19H-SiC (P3m1), +3% uniaxial strain along [0001]
functional: Tersoff (force field)
energy relative to the unstrained cell: 15.11 meV/atom
uniaxial stress, positive in tension: 15.70 GPa

ZrSe2, free-standing 2D crystal, +2.4% uniaxial strain along a shortest lattice vector, other dimensions held
functional: GFN1-xTB (tight binding)
energy relative to the unstrained cell: 3.620 meV/atom
uniaxial stress, positive in tension: 1.099 N/m

HfTiO4 (I-4m2), -2.4% biaxial strain in the (001) plane, other dimensions held
functional: MACE-MPA-0 (machine-learned potential)
energy relative to the unstrained cell: 21.05 meV/atom
mean in-plane stress, positive in tension: -11.47 GPa

tetragonal HfZr3O8 (I-42m), -2% uniaxial strain along [110]
functional: PET-MAD-S 1.6 (machine-learned potential)
energy relative to the unstrained cell: 3.536 meV/atom
uniaxial stress, positive in tension: -5.164 GPa

2H-SiGe, +4.5% biaxial strain in the (0001) plane, other dimensions held
functional: r²SCAN
energy relative to the unstrained cell: 54.35 meV/atom
mean in-plane stress, positive in tension: 8.091 GPa

HfSnO4 (Cmmm), +3% biaxial strain in the (001) plane
functional: GGA-PBEsol
energy relative to the unstrained cell: 21.86 meV/atom
mean in-plane stress, positive in tension: 9.381 GPa

rock-salt AgCl (Fm-3m), -1.5% biaxial strain in the (110) plane
functional: GGA-PBE
energy relative to the unstrained cell: 1.070 meV/atom
mean in-plane stress, positive in tension: -0.489 GPa

wurtzite AlSb, +2.25% shear strain between [11-20] and [0001]
functional: GGA-PBEsol
energy relative to the unstrained cell: 1.050 meV/atom
shear stress: 0.513 GPa

ScTaPd6 (P4/mmm), +3% uniaxial strain along [110], other dimensions held
functional: GGA-PBEsol
energy relative to the unstrained cell: 13.13 meV/atom
uniaxial stress, positive in tension: 8.777 GPa

trigonal LaYSc2O6 (P-3m1), +0.75% biaxial strain in the (0001) plane
functional: PET-OMat-S (machine-learned potential)
energy relative to the unstrained cell: 1.134 meV/atom
mean in-plane stress, positive in tension: 1.647 GPa

monoclinic Cs2ClBr (C2/m), +0.8% biaxial strain in the (001) plane
functional: GGA-PBE
energy relative to the unstrained cell: 0.286 meV/atom
mean in-plane stress, positive in tension: 0.157 GPa

monoclinic WMoO6 (P2_1), +2% uniaxial strain along [100]
functional: GGA-PBEsol
energy relative to the unstrained cell: 1.659 meV/atom
uniaxial stress, positive in tension: 2.072 GPa

Ag2CuAl2 (Immm), -1% biaxial strain in the (001) plane
functional: EAM (force field)
remark: doubtful: it relaxed to a cell whose proportions differ from the given one's by over 8%
energy relative to the unstrained cell: 1.862 meV/atom
mean in-plane stress, positive in tension: -1.871 GPa

rhombohedral MnSbO3 (R3m), -3% biaxial strain in the (0001) plane
functional: MACE-MPA-0 (machine-learned potential)
energy relative to the unstrained cell: 16.46 meV/atom
mean in-plane stress, positive in tension: -7.090 GPa

rhombohedral Sr3MgPtO6 (R-3c), +1.6% uniaxial strain along [1-100]
functional: PET-MAD-S 1.6 (machine-learned potential)
energy relative to the unstrained cell: 1.696 meV/atom
uniaxial stress, positive in tension: 2.505 GPa

Sc2ZrAs2Se2 (Pmmm), -2% biaxial strain in the (001) plane
functional: PET-OMAD-S (machine-learned potential)
energy relative to the unstrained cell: 13.42 meV/atom
mean in-plane stress, positive in tension: -5.173 GPa